Simulation summary

Q: What does DFT (r2SCAN) give for rhodium (Rh) in Fm-3m (under a constant hydrostatic pressure of 4 GPa, in shear on (111) along [11-2], other stresses relaxed, stress and strain counted from the hydrostatic state)?
A: The shortest interatomic distance d(Rh–Rh) at the highest stress for pairs that were neighbours before straining is 2.63 Å and the maximum Rh-Rh distance at maximum stress among pairs that are neighbors at zero strain is 2.87 Å.

Q: What does rev-vdW-DF2 give for the transition state for diffusion of H into the stepped Mo(321) surface (1.8 H atoms/nm², between its most stable site on the surface and that up to 2.15 Å deep)?
A: The smaller of the two hydrogen normal-mode frequencies transverse to the reaction path with the host immobilized is 1264 cm⁻¹ and the H vibrational frequency (higher of two transverse modes, frozen lattice) is 1874 cm⁻¹.